Simulation summary

## bare Mo(110) surface, (dimethylamino)dimethyl(octyl)silane adsorbed, surface cell area 1.54 nm², p = 10 Pa
transition-state theory on rev-vdW-DF2//r2SCAN+rVV10 results
remark: this method missed its lab check on desorption; crowded by its periodic images
log10 of the equilibrium fractional coverage of the molecular (non-dissociated) precursor state at 250 °C, ignoring its reactions: 0.0

## amorphous Si3N4 with 4.3 NH2 and 4.3 NH per nm², tetrakis(ethylmethylamido)hafnium adsorbed on a full inhibitor layer of acetic acid (bound by AcOH + NH2* → C2H3O2* + NH3; 4.3 per nm²), less one molecule per cell,, 1.16 nm² cell, gas at 10 Pa
transition-state theory on HSE06-D3(BJ)//r2SCAN+rVV10 results
remark: not checked against measurements; crowded by its periodic images; one patch of a glass that a learned potential made; the slab has a lower form; with estimated vibrations
log10 of the equilibrium fractional coverage of the molecular (non-dissociated) precursor state at 250 °C, ignoring its reactions: -7.6

## a-Al₂O₃ slab with 7.2 surface OH per nm², trimethylaluminium adsorbed on a full inhibitor layer of (dimethylamino)trimethylsilane (bound by SiMe3(NMe2) + H* → SiC3H9* + C2H7N; 2.7 per nm²), surface cell area 1.11 nm², p = 10 Pa
transition-state theory on ωB97M-V//r2SCAN+rVV10 results
remark: not checked against measurements; one patch of a glass that a learned potential made; the slab has a lower form; with estimated vibrations
log10 of the equilibrium fractional coverage of the molecular (non-dissociated) precursor state at 250 °C, ignoring its reactions: -5.5

## bare Ru(0001) surface, (cyclopentadienyl)tris(dimethylamido)hafnium adsorbed on a full inhibitor layer of methanethiol (bound by MeSH → CH3S* + ½ H2; 6.3 per nm²), surface cell area 1.57 nm², p = 10 Pa
transition-state theory on rev-vdW-DF2//r2SCAN+rVV10 results
remark: not checked against measurements; with estimated vibrations
log10 of the equilibrium fractional coverage of the molecular (non-dissociated) precursor state at 250 °C, ignoring its reactions: -10.8